DFT results

Task: estimate the DFT-r2SCAN result for Sc12Ni6Ge [Im-3].
Answer: proportion of the equilibrium crystal habit covered by {100} faces 11.8 %